Computed values

- monoclinic Ba4RhAsBr2 [P2/m]: PBEsol bulk elastic modulus 30 GPa
- tetragonal TaPt2Al [P4/mmm]: vdW-DF3-opt1 bulk elastic modulus 229 GPa